Crystal	Symmetry	Functional	Shortest Mn–P distance [angstrom]	Shortest Ni–P distance [angstrom]
Mn$_{3}$NiP$_{4}$	Pm	r²SCAN	2.21	2.26